r²SCAN+U predicts that LaBiNi2O6 (Pc) has a V/N of 12.0 A^3/atom. r²SCAN+U ΔSCF, scaled to measurement gives CaF2 (Fm-3m) an estimated E_abs (Eu²⁺, lowest 4f→5d) of 2.97 eV. DFT-r2SCAN gives RuWB (Pnma) (ISPIN = 1) a K_0 of 320 GPa. DFT-PBE gives cubic perovskite CoCaH3 a net magnetic moment μ of 0.00 μB per atom.